r2SCAN+rVV10 gives a surface Mo atom (bonded to 10 Mo, and to O of the adsorbate; 0.2 Å above the adsorbate-free surface's top heavy atom; one of 2 alike) beside intact adsorbed W(CO)6 on clean (110) surface of molybdenum (adsorbate coverage of 0.89 per nm²) (remark: partly dissociated, with a bond stretched by over 18%) a shortest Mo–Mo bond of 2.60 Å, a longest Mo–Mo bond length of 3.19 Å and a r(Mo_surf–O_ads) of 2.37 Å.